AlEt3 adsorbed on TiN(111), with a full layer of O in the places of the next N, coverage 1.08 per nm², intact by r2SCAN+rVV10 (remark: an idealized termination; a bond of the surface opens) => shortest C-Ti bond length between adsorbate and surface 2.15 angstrom, shortest H-Ti bond length between adsorbate and surface 2.13 angstrom, shortest Al-O bond length between adsorbate and surface 1.89 angstrom, largest change in Al-C bond length on adsorption 0.350 angstrom, largest change in C-H bond length on adsorption 0.019 angstrom